Q: What does r2SCAN+U give for wolframite NiWO4?
A: The D_calc is 7.91 g/cc and the decomposition energy (negative if stable) is -62 meV/atom.